Simulation summary

PBE predicts that AlTi4N3 MAX phase (remark: the same as without the splitting, since it is a metal in PBE) has a highest phonon at Γ with LO-TO splitting of 595 cm⁻¹.
r2SCAN gives 3C-aluminium nitride a highest phonon at Γ with LO-TO splitting of 909 cm⁻¹ and a LO phonon at Γ of 909 cm⁻¹. As measured, it has a zone-centre LO phonon of 902 cm⁻¹ (zincblende).
r2SCAN+D3 gives thallous chloride (TlCl) [Pm-3m] (remark: D3 may have made this false) a highest phonon at Γ with LO-TO splitting of 166 cm⁻¹ and a LO phonon at Γ of 166 cm⁻¹. Experimentally, TlCl (Pm-3m) has a zone-centre LO phonon of 158 cm⁻¹ (infrared reflectivity oscillator fit).
r2SCAN, harmonic gives 3R-LaCuO2 a highest phonon at Γ with LO-TO splitting of 700 cm⁻¹.
PBE gives monoclinic gallium(II) telluride [C2/m] a highest phonon at Γ with LO-TO splitting of 269 cm⁻¹.
PBE gives zinc blende gallium(III) nitride [F-43m] a highest phonon at Γ with LO-TO splitting of 691 cm⁻¹ and a LO phonon at Γ of 691 cm⁻¹. As measured, GaN (F-43m) has a zone-centre LO phonon of 742 cm⁻¹ (zincblende).
PBE0 gives cubic strontium difluoride [Fm-3m] a highest phonon at Γ with LO-TO splitting of 383 cm⁻¹ and a LO phonon at Γ of 383 cm⁻¹. Experimentally, it has a zone-centre LO phonon of 374 cm⁻¹ (infrared absorption).
LAK gives Ta2AlC MAX phase (remark: the same as without the splitting, since it is a metal in LAK) a highest phonon at Γ with LO-TO splitting of 667 cm⁻¹.
revPBE+D3 predicts that tenorite (copper(II) oxide) (remark: the same as without the splitting, since it is a metal in revPBE+D3) has a highest phonon at Γ with LO-TO splitting of 528 cm⁻¹.
HSE06+D3 gives β-Bi2Mo2O9 (remark: D3 may have made this false) a highest phonon at Γ with LO-TO splitting of 966 cm⁻¹.
HSE06 predicts that rock salt rubidium iodide has a highest phonon at Γ with LO-TO splitting of 97.0 cm⁻¹ and a LO phonon at Γ of 97.0 cm⁻¹. Measurements on it find a zone-centre LO phonon of 3.1513 THz.
RPBE predicts that silicon diphosphate (SiP2O7) [Pa-3] has a highest phonon at Γ with LO-TO splitting of 1285 cm⁻¹.
PBE predicts that orthorhombic palladium diselenide has a highest phonon at Γ with LO-TO splitting of 253 cm⁻¹.
revPBE gives eskolaite (chromic oxide) a highest phonon at Γ with LO-TO splitting of 629 cm⁻¹.
r2SCANh gives rock salt potassium fluoride a highest phonon at Γ with LO-TO splitting of 327 cm⁻¹ and a LO phonon at Γ of 327 cm⁻¹. As measured, it has a zone-centre LO phonon of 326 cm⁻¹ (cubic).
r2SCAN predicts that B1 sodium iodide has a highest phonon at Γ with LO-TO splitting of 172 cm⁻¹ and a LO phonon at Γ of 172 cm⁻¹. Measurements on it find a zone-centre LO phonon of 181 cm⁻¹ (infrared reflectivity oscillator fit).